* BaYS2 (space group R-3m): PBEsol net magnetization 0.00 Bohr magnetons per atom
* L12 Pt₃Sn(211) surface (space group Pm-3m): r2SCAN surface formation energy 1.58 J m⁻²
* LiVO₃ (space group P2₁/c): r2SCAN+U incompressibility 46 GPa
* KAg₂₃Ni₇InF₄₈ (space group P-1): r2SCAN+U calculated density 6.00 g cm⁻³
* Na₂ZnTiS₄ (space group I-4): r2SCAN modulus of elasticity in shear 10 GPa, Young's modulus 28 GPa
* beta-Y₂Si₂O₇, interstitial Cu: r2SCAN, against HSE06's band edges donor ionization energy 1.58 eV, acceptor energy level EA measured from the top of the valence band 5.02 eV, deepest defect energy level (above the VBM or below the CBM, whichever is closer) 1.70 eV
* Ca₆MgO₇ (space group R-3): HSE06 theoretical smallest direct band-gap energy Eg,dir 6.02 eV
* CsCaSb (space group P4/nmm): the study of doping limits (r2SCAN+rVV10, against HSE06's band edges) p-type Fermi level limit above Ev 0.00 eV, n-type dopability limit below the conduction-band minimum (CBM) -0.45 eV